Computed values

| formula | space group | system | theory | ΔE_sub [eV] |
|---|---|---|---|---|
| In1 N6 Sc5 | No. 65 | titanium substituting for scandium (site 1 of 3), on 1 of 10 sublattice sites | PET-OMat-S (machine-learned potential) | 0.58 |